Simulation summary

formula; symmetry; theory; result
Tl3DyTm2Se6; C2/m; r²SCAN+rVV10 shifted to the HSE06 gap; "n (E ∥ a, λ = 589 nm) 2.93; index of refraction for b-polarized light (589 nm) 2.93; refractive index n for 589 nm light polarised normal to (001) 3.08"
Bi2MgTiO6; P1; r²SCAN shifted to the HSE06 gap; "refractive index at 589 nm in a direction 61° from the a axis 2.22; refractive index for 589 nm light polarised at an angle of 22° to the b-axis 2.31; refractive index at 589 nm in a direction 29° from the a axis 2.33"
ZrS4Cl6; P-1; r²SCAN+rVV10 shifted to the HSE06 gap; "refractive index at 589 nm at 25° to the c axis 2.15; refractive index at 589 nm in a direction 57° from the a axis 2.89; refractive index for 589 nm light polarised at an angle of 36° to the b-axis 2.99"
cesium neptunium oxide Cs4NpO5; I4; r²SCAN+rVV10 shifted to the HSE06 gap; "n⊥c (λ = 589 nm) 1.89; refractive index for 589 nm light polarised parallel to the c-axis 1.80"
H-type La2Si2O7; P-1; r²SCAN shifted to the HSE06 gap; "refractive index at 589 nm at 39° to the c axis 1.79; refractive index for 589 nm light polarised at an angle of 26° to the b-axis 1.80; refractive index at 589 nm in a direction 32° from the a axis 1.82"
lithium cobalt fluoride Li2CoF5; C2/c; r²SCAN+U shifted to the HSE06 gap; "refractive index at 589 nm at 13° to the c axis 1.50; index of refraction for b-polarized light (589 nm) 1.56; refractive index at 589 nm in a direction 35° from the a axis 1.61"
potassium cobalt iron bromide KCoFe2Br8; P1; r²SCAN+U+rVV10 shifted to the HSE06 gap; "refractive index at 589 nm at 31° to the c axis 2.09; refractive index for 589 nm light polarised at an angle of 49° to the b-axis 2.11; refractive index at 589 nm in a direction 44° from the a axis 2.14"
cesium thallium silver bromide CsTlAg2Br4; I222; r²SCAN+rVV10 shifted to the HSE06 gap; "n (E ∥ a, λ = 589 nm) 2.10; index of refraction for b-polarized light (589 nm) 2.08; refractive index for 589 nm light polarised parallel to the c-axis 2.00"
xilingolite (Pb3Bi2S6); -; r²SCAN shifted to the HSE06 gap with spin–orbit coupling; "refractive index approximately perpendicular to (001) at a wavelength of 589 nm 4.21; index of refraction for b-polarized light (589 nm) 4.65; refractive index at 589 nm in a direction 5° from the a axis 4.62"
PdCrF6; P-1; r²SCAN+U shifted to the HSE06 gap; "index of refraction at 589 nm for light polarized almost perpendicular to the ac-plane 2.04; refractive index at 589 nm in a direction 30° from the a axis 2.24; refractive index at 589 nm at 31° to the c axis 2.44"
SrB5O7F3; Cmc2_1; r²SCAN shifted to the HSE06 gap; "n (E ∥ a, λ = 589 nm) 1.54; index of refraction for b-polarized light (589 nm) 1.48; refractive index for 589 nm light polarised parallel to the c-axis 1.53"
Mg2SnGeN4; Pmn21; r²SCAN shifted to the HSE06 gap; "n (E ∥ a, λ = 589 nm) 2.32; index of refraction for b-polarized light (589 nm) 2.24; refractive index for 589 nm light polarised parallel to the c-axis 2.30"
Na2ZnGeBr6; R3; r²SCAN+rVV10 shifted to the HSE06 gap; "n⊥c (λ = 589 nm) 1.99; refractive index for 589 nm light polarised parallel to the c-axis 1.89"
rubidium silver magnesium bromide Rb3Ag3MgBr8; R-3m; r²SCAN+rVV10 shifted to the HSE06 gap; "n⊥c (λ = 589 nm) 1.85; refractive index for 589 nm light polarised parallel to the c-axis 1.83"
rubidium potassium gallium fluoride Rb2KGa3F12; R-3m; r²SCAN shifted to the HSE06 gap; "n⊥c (λ = 589 nm) 1.42; refractive index for 589 nm light polarised parallel to the c-axis 1.43"
rubidium gold bromide RbAuBr6; P-1; r²SCAN+rVV10 shifted to the HSE06 gap; "refractive index at 589 nm in a direction 41° from the a axis 2.40; refractive index for 589 nm light polarised at an angle of 38° to the b-axis 2.43; refractive index at 589 nm at 44° to the c axis 2.76"
lead uranium oxide PbUO4; C2/c; r²SCAN shifted to the HSE06 gap with spin–orbit coupling; "refractive index at 589 nm at 35° to the c axis 2.21; index of refraction for b-polarized light (589 nm) 2.29; refractive index at 589 nm in a direction 20° from the a axis 2.37"
perovskite LaErO3; -; r²SCAN shifted to the HSE06 gap; "n (E ∥ a, λ = 589 nm) 2.01; index of refraction for b-polarized light (589 nm) 1.97; refractive index for 589 nm light polarised parallel to the c-axis 2.02"
C5H10CuO6; P2_1; r²SCAN+rVV10 shifted to the HSE06 gap; "index of refraction for b-polarized light (589 nm) 1.56; refractive index at 589 nm in a direction 20° from the a axis 1.63; refractive index at 589 nm at 33° to the c axis 1.65"
C8H5Mn2NO8; P-1; r²SCAN+rVV10 shifted to the HSE06 gap; "refractive index at 589 nm in a direction 28° from the a axis 1.62; refractive index at 589 nm at 11° to the c axis 1.93; index of refraction at 589 nm for light polarized almost perpendicular to the ac-plane 1.95"
C6H6N9Na3O3; P-62c; r²SCAN+rVV10 shifted to the HSE06 gap; "n⊥c (λ = 589 nm) 1.91; refractive index for 589 nm light polarised parallel to the c-axis 1.47"
barium tin telluride BaSn2Te3; Pmc2_1; r²SCAN+rVV10 shifted to the HSE06 gap; "n (E ∥ a, λ = 589 nm) 4.35; index of refraction for b-polarized light (589 nm) 4.60; refractive index for 589 nm light polarised parallel to the c-axis 4.99"
ErAgP2Se6; P-31c; r²SCAN+rVV10 shifted to the HSE06 gap; "n⊥c (λ = 589 nm) 3.03; refractive index for 589 nm light polarised parallel to the c-axis 2.66"
calcium indium fluoride CaIn2F8; C2/m; r²SCAN shifted to the HSE06 gap; "refractive index at 589 nm at 25° to the c axis 1.47; refractive index at 589 nm in a direction 14° from the a axis 1.50; index of refraction for b-polarized light (589 nm) 1.51"